Simulation summary

crystal	symmetry	functional	result
Mg₈RhBi₂	C2/m	DFT-r2SCAN	EFG Vzz (Rh) -2.16 ×10²¹ V/m²; EFG asymmetry (Rh) 0.15; EFG Vzz (Bi) -7.49 ×10²¹ V/m²; EFG asymmetry (Bi) 0.97; absolute value of eQV_zz/h at the bismuth nucleus 76.4 MHz; highest ν_NQR(Bi) 11.7 MHz
ordered Hf₀.₅Ti₀.₅	Cmcm	DFT-r2SCAN	mean atomic volume 20 Å3/atom
Sr₂AgSn	P4/mmm	DFT-r2SCAN	formation energy per atom -0.5 eV per atom
Mg₄RuIrSi₂	P6̄m2	DFT-r2SCAN	shortest Ir–Si bond length 2.39 Å; shortest Ru–Si bond length 2.39 Å; shortest Mg–Ir bond length 2.82 Å; shortest Mg–Ru bond length 2.82 Å
RbNaNi₂Cl₈	R3̄	r2SCAN+U+rVV10	mean atomic volume 26 Å3/atom
V₄Rh₃Pt₂	C2/m	DFT-r2SCAN	formation energy per atom -0.5 eV per atom
Tl₂NpPuS₄	P2/m	r2SCAN+rVV10	magnetic moment per atom 0.0 μB/atom
perovskite-type CuTa₂O₆	Pmmm	DFT-r2SCAN	E_coh with spin-orbit coupling 6.57 eV per atom
Sr₃Rh₂Zn₉	Immm	DFT-r2SCAN	N(EF) 0.45 per eV per atom
OsNF₃	Cmcm	DFT-HSE06	magnitude of the largest N magnetic moment within atomic spheres 0.44 μB; magnitude of the largest Os magnetic moment within atomic spheres 0.42 μB
Sc₂Pt₉Sb	P4/mmm	DFT-r2SCAN	shortest Sc–Pt bond length 2.79 Å; closest Pt–Pt contact distance 2.81 Å; shortest Pt–Sb bond length 2.82 Å
SrLa₂Cu₂O₆	I4/mmm	r2SCAN+U	calculated lowest direct bandgap 1.64 eV
Ca₂Au₃Sn₂	R3̄m	DFT-r2SCAN	shortest Au–Sn bond length 2.79 Å; shortest Ca–Au bond length 3.02 Å
Fr₃RbTe₂O₈	P3̄m1	DFT-r2SCAN	energy offset between the first and second valence bands 0.00 eV
Ca₅Pd₆Sn₆	Im3̄m	DFT-r2SCAN	unscreened Drude plasma energy 3.90 eV; lowest plasmon energy ħω_pl 12.58 eV; opaque-surface solar absorptance α_sol 49 %; VLT (10 nm film) 28 %; interband ε2 averaged over 800–2500 nm 14
YMgRhIn₃	Pmma	DFT-r2SCAN	L* value 82; CIELAB a* -2; color parameter b* 4; C* value in CIELAB color space 5
RhPtAl₂	P4/mmm	DFT-r2SCAN	ρλ along the worst axis 24.2 ×10⁻¹⁶ Ω m²
Y₂RhPd₃Ge₄	P4̄m2	DFT-r2SCAN	Y 4d PDOS at EF (states/eV/Y atom) 0.76; Rh 4d PDOS at EF (states/eV/Rh atom) 0.82; Pd 4d PDOS at EF (states/eV/Pd atom) 0.27; Ge 4s PDOS at EF (states/eV/Ge atom) 0.053; Ge 4p PDOS at EF (states/eV/Ge atom) 0.39
CrSbF₄	Pmn2₁	r2SCAN+U	mean local plus induced spin moment per Cr atom 3 μB
CaLa₂Ni₄In₂	C2/m	DFT-r2SCAN	closest Ni–Ni contact distance 2.52 Å; shortest Ni–In bond length 2.54 Å; shortest Ca–Ni bond length 2.85 Å; shortest La–Ni bond length 2.88 Å
Ti8Al4C3O	P-3m1	DFT-r2SCAN	N(EF) 0.35 per eV per atom
KAgS₂O₇	P1̄	DFT-HSE06	calculated band gap Eg 5.0 eV
Ba14SrCa	P4/mmm	DFT-r2SCAN	volume scaling exponent of the magnetic moment 0.28; bulk modulus B 9.1 GPa
Ba₂ZnP₂	Cmc2₁	r2SCAN+rVV10	mean Ba Bader volume 28.8 Å³; mean Zn Bader volume 17.9 Å³; mean P Bader volume 36.1 Å³